- ZnTeO₄ [P2/c], in the unit cell of ZnWO₄: EV93 calculated lowest direct band-gap energy E_dir 1.560 eV
- SrCl2 [P-3m1]: HSE06+D3(BJ) calculated lowest direct band-gap energy E_dir 6.467 eV [experimental value: SrCl2 (Fm-3m): band gap 7.5 eV]
- HfPbO4 [P-421m], on the lattice of HfSnO4: HSE06 calculated lowest direct band-gap energy E_dir 3.200 eV
- CaO, +1.5% strain applied along the [110] axis: DD-RSH-CAM calculated lowest direct band-gap energy E_dir 7.353 eV [experimental value: unstrained CaO (NaCl structure, Fm-3m): smallest direct gap 6.88 eV (2 K, at X)]